Computed values

ωB97M-V/SMD//B3LYP-D4 predicts that the fourth transition state in the aqueous cleavage of the Si-N bond of SiF3-N(SiH3)2 (a cluster model of silicon nitride) by water (2 further explicit waters, in pure water, associative path; at this point: 2 H transfers) has a Wiberg bond index of the Si–N bond to the leaving group of 0.60, a charge of the central Si in Knizia's intrinsic atomic orbital scheme of 1.97 e and a net atomic charge of the leaving N from IAO population analysis of -1.24 e.

ωB97M-V/SMD//B3LYP-D4 predicts that aqueous-phase SiF3-NHSiF3 (before any attack on the bond shown by the dash) has a Wiberg bond index of the Si–N bond to the leaving group of 0.79, a charge of the central Si in Knizia's intrinsic atomic orbital scheme of 2.12 e, a net atomic charge of the leaving N from IAO population analysis of -1.25 e, an energy of the highest occupied molecular orbital of -11.857 eV and a LUMO eigenvalue (state may have diffuse character) of 0.512 eV.

ωB97M-V/SMD//B3LYP-D4 predicts that the seventh transition state in the aqueous cleavage of the Si-N bond of Si(NH2)2(OH)-NHSiH3 (a cluster model of silicon nitride) by HF (6 further explicit waters, etchant at 1 mol/L, associative path; at this point: Si-N breaks) has a Wiberg bond index of the Si–N bond to the leaving group of 0.16, a charge of the central Si in Knizia's intrinsic atomic orbital scheme of 1.83 e and a net atomic charge of the leaving N from IAO population analysis of -0.99 e.

ωB97M-V/SMD//B3LYP-D4 gives the sixth intermediate in the aqueous cleavage of the Si-N bond of SiF2-NH in the ring SiF2NH(SiH2NH)3 (a cluster model of silicon nitride) by water (helped by H3PO4) (3 further explicit waters, etchant at 1 mol/L, associative path; at this point: adduct) a Wiberg bond index of the Si–N bond to the leaving group of 0.48, a charge of the central Si in Knizia's intrinsic atomic orbital scheme of 1.87 e and a net atomic charge of the leaving N from IAO population analysis of -0.94 e.

ωB97M-V/SMD//B3LYP-D4 gives the second TS of F⁻-induced Si–N bond scission in aqueous SiF3-NHSi(CH3)3 (a molecular model of SiCN) (3 further explicit waters, etchant at 1 mol/L, associative path; at this point: Si-O forms) a Wiberg bond index of the Si–N bond to the leaving group of 0.70, a charge of the central Si in Knizia's intrinsic atomic orbital scheme of 1.97 e, a net atomic charge of the leaving N from IAO population analysis of -1.15 e and a WBI of the forming Si–O bond of 0.12.

ωB97M-V/SMD//B3LYP-D4 predicts that the third transition state for Si–N bond cleavage by aqueous HF in the silicon nitride cluster model Si(NH2)2(OH)-NHSiH3 (4 further explicit waters, etchant at 1 mol/L, associative path; at this point: 2 H transfers) has a Wiberg bond index of the Si–N bond to the leaving group of 0.44, a charge of the central Si in Knizia's intrinsic atomic orbital scheme of 1.82 e and a net atomic charge of the leaving N from IAO population analysis of -0.94 e.

ωB97M-V/SMD//B3LYP-D4 gives the fourth transition state in the aqueous cleavage of the Si-N bond of Si(NH2)2(OH)-NHSiH3 (a cluster model of silicon nitride) by acid hydrolysis with H3O⁺ (1 further explicit water, etchant at 1 mol/L, associative path; at this point: Si-N breaks) a Wiberg bond index of the Si–N bond to the leaving group of 0.09, a charge of the central Si in Knizia's intrinsic atomic orbital scheme of 1.86 e and a net atomic charge of the leaving N from IAO population analysis of -1.01 e.

ωB97M-V/SMD//B3LYP-D4 predicts that the fourth transition state in the aqueous cleavage of the Si-N bond of SiF3-NHSiH3 (a cluster model of silicon nitride) by HF (6 further explicit waters, etchant at 1 mol/L, associative path; at this point: Si-N breaks and H transfer) has a Wiberg bond index of the Si–N bond to the leaving group of 0.05, a charge of the central Si in Knizia's intrinsic atomic orbital scheme of 2.03 e and a net atomic charge of the leaving N from IAO population analysis of -1.01 e.

ωB97M-V/SMD//B3LYP-D4 predicts that the transition state of the second step of aqueous silicon–nitrogen bond cleavage by HF in the silicon nitride model compound SiF3–N(SiH3)2 (4 further explicit waters, etchant at 1 mol/L, associative path; at this point: H transfer) has a Wiberg bond index of the Si–N bond to the leaving group of 0.60, a charge of the central Si in Knizia's intrinsic atomic orbital scheme of 2.02 e and a net atomic charge of the leaving N from IAO population analysis of -1.20 e.

ωB97M-V/SMD//B3LYP-D4 predicts that the second transition state in the aqueous cleavage of the Si-N bond of Si(OH)3-N(SiH3)2 (a cluster model of silicon nitride) by water (helped by acetic acid) (3 further explicit waters, etchant at 1 mol/L, associative path; at this point: Si-N breaks and H transfer) has a Wiberg bond index of the Si–N bond to the leaving group of 0.36, a charge of the central Si in Knizia's intrinsic atomic orbital scheme of 1.85 e and a net atomic charge of the leaving N from IAO population analysis of -1.10 e.